DFT results

When KRh₂P₂ in I4/mmm, no. 139 is calculated with DFT-r2SCAN, the interband ε2 (3 eV) is 11 and the interband ε2 (5 eV) is 4.3.
We ran DFT-r2SCAN on Ni₃Zn in C2/m, no. 12 and found that its interband ε2 (0.5 eV) is 66, its interband ε2 (0.75 eV) is 43, its interband ε2 (1 eV) is 38, its interband ε2 (1.25 eV) is 28, its interband ε2 (1.5 eV) is 24 and its interband ε2 (2 eV) is 18.
When Ca₃Ag₉Ga₂ in Immm, no. 71 is calculated with DFT-r2SCAN, the interband ε2 (3 eV) is 3.4 and the interband ε2 (5 eV) is 4.4.
When Mg₂Rh₂B in Cmmm, no. 65 is calculated with DFT-r2SCAN, the interband ε2 (0.5 eV) is 29, the interband ε2 (0.75 eV) is 31, the interband ε2 (1 eV) is 23, the interband ε2 (1.25 eV) is 14, the interband ε2 (1.5 eV) is 14 and the interband ε2 (2 eV) is 14.
When Li₂AuSb in F-43m, no. 216 is calculated with DFT-r2SCAN, the interband ε2 (3 eV) is 14 and the interband ε2 (5 eV) is 7.4.
We ran DFT-r2SCAN on LaPt2GaGe in P4/nmm and found that its interband ε2 (0.5 eV) is 84, its interband ε2 (0.75 eV) is 54, its interband ε2 (1 eV) is 30, its interband ε2 (1.25 eV) is 17, its interband ε2 (1.5 eV) is 14 and its interband ε2 (2 eV) is 12.
When TiNbSi2As2 in P4mm is calculated with DFT-r2SCAN, the interband ε2 (0.5 eV) is 18, the interband ε2 (0.75 eV) is 17, the interband ε2 (1 eV) is 19, the interband ε2 (1.25 eV) is 16, the interband ε2 (1.5 eV) is 13 and the interband ε2 (2 eV) is 19.
When Y₃Bi₂Te in Immm, no. 71 is calculated with r2SCAN+rVV10, the interband ε2 (3 eV) is 11 and the interband ε2 (5 eV) is 9.3.
We ran DFT-r2SCAN on Sc₃AsN in Cmcm, no. 63 and found that its interband ε2 (3 eV) is 10 and its interband ε2 (5 eV) is 8.8.
We ran DFT-r2SCAN on Zr2GaSn in P21/m and found that its interband ε2 (0.5 eV) is 23, its interband ε2 (0.75 eV) is 26, its interband ε2 (1 eV) is 26, its interband ε2 (1.25 eV) is 21, its interband ε2 (1.5 eV) is 21 and its interband ε2 (2 eV) is 17.
When TiPdCuAl in F-43m, no. 216 is calculated with DFT-r2SCAN, the interband ε2 (0.5 eV) is 4.7, the interband ε2 (0.75 eV) is 38, the interband ε2 (1 eV) is 47, the interband ε2 (1.25 eV) is 34, the interband ε2 (1.5 eV) is 21 and the interband ε2 (2 eV) is 15.
When Zr₆PdTe₂ in P-62m, no. 189 is calculated with DFT-r2SCAN, the interband ε2 (3 eV) is 14 and the interband ε2 (5 eV) is 7.8.